compound	symmetry	case	theory	remark	top zone-centre optical mode [cm-1]
Hg2ZnSeTe2	Imm2	-1.2% [100] uniaxial strain	Stillinger-Weber (force field)	without LO-TO splitting	295
Mo4Si2CN	P-3m1	-	PET-OMat-S (machine-learned potential)	without LO-TO splitting	613
MoSi2-type Ti2Pd	I4/mmm	-1.5% biaxial strain in the (100) plane	GGA-PBEsol	without LO-TO splitting	325
Ti2Cu4Ni2B	I4/mmm	-	GGA-PBEsol	without LO-TO splitting	617
Nb6RuAlC4	P-6m2	-	PET-MAD-S 1.6 (machine-learned potential)	without LO-TO splitting	590
BiO2	C2/c	-	r²SCAN	without LO-TO splitting	656
Hf2Ta2C3	I4/mmm	-	GGA-PBEsol	without LO-TO splitting	715
Ba2Au4ZnGaIn2	C222	+1% biaxial strain in the (001) plane	r²SCAN	without LO-TO splitting	150
Mg2YSi2	P4/mmm	ε_biax = +1.6% in the (001) plane, all other strains zero	GGA-PBEsol	without LO-TO splitting	473
CaMg2Pt2	I4/mmm	-	MACE-MPA-0 (machine-learned potential)	without LO-TO splitting	303
Fe6PbSi	P4/mmm	-	r²SCAN	doubtful: it relaxed to a cell whose proportions differ from the given one's by over 8%; without LO-TO splitting	334
NaZr2BiTe2	R-3m	-	r²SCAN	without LO-TO splitting	191